Simulation summary

## LiScC2O6 in R-3, germanium-for-carbon substitution, 1 in 8
SCAN+rVV10 results
remark: doubtful: it includes the strain energy of another functional's geometry
ΔE_sub: 1.06 eV

## WCr3Al2C2 in P3m1
PET-OMat-S (machine-learned potential) results
remark: without LO-TO splitting
highest-frequency Γ mode without LO–TO splitting: 647 cm^-1

## BaSn2Ge2 in I4/mmm
r²SCAN results
DOS near EF (about ±0.4 eV): 0.354 states/eV per atom

## Sc6WSb2 in P-62m
GGA-PBEsol results
V/N: 22.2 Å^3/atom

## ordered K0.5Na0.5NbO3 in P4/mmm
RPA@r2SCAN results
E_form: -2.65 eV atom⁻¹

## (11-20) Y2NiZnO6 surface in R-3, 5.4 Å film
r2SCAN+rVV10 results
electron affinity χ: 5.80 eV

## SrPbTi6O14 in Pm
r²SCAN results
hole conductivity effective mass (directional harmonic mean): 1.827 m₀
median ħω of optical transitions: 6.554 eV
E_mix (ref. PbTi3O7 and SrTi3O7, both P21/m): -1.030 meV/atom

## Ga8As7Sb in P3m1, neutral As vacancy (site 4 of 7), 48-atom cell
GGA-PBEsol results
computed gap between the highest occupied and lowest unoccupied levels: 0.000 eV

## Hg2Zn3Se2Te3 in R3m
HSE06 results
E_form: -0.52 eV atom⁻¹

## NaSr4B3N6 in Im-3m, neutral B interstitial, 28-atom cell, from the pure elements
r2SCAN+D3(BJ)-ATM results
formation energy E_f: 3.53 eV

## (010) SrLaAuSTe2 surface in Cmcm, 7.2 Å film
HSE06 results
E_surf: 0.46 J m⁻²

## Ga3Al3SbP2As3 in Cm
vdW-DF2 results
hole conductivity effective mass (directional harmonic mean): 0.117 m₀
E_mix (ref. GaAlPAs and GaAlSbAs, both R3m): 4.824 meV/atom

## (10-10) MgZrSb2 surface in P-3m1, 3.5 Å film
LDA results
DOS near EF (about ±0.2 eV): 0.855 states/eV per atom

## WMo3P6As2 in Cm
r²SCAN results
a-axis lattice constant: 11.36 Å
b lattice parameter: 3.188 Å
c: 10.15 Å

## VCo3 in R-3m, (0001) surface, 19.9 Å film
MEAM (force field) results
E_surf: 2.13 J m⁻²

## Ti3SnC in C2/m, V substituting for Ti (site 2 of 2), 1 in 18
HSE06 results
DOS near EF (about ±0.4 eV): 0.539 states/eV per atom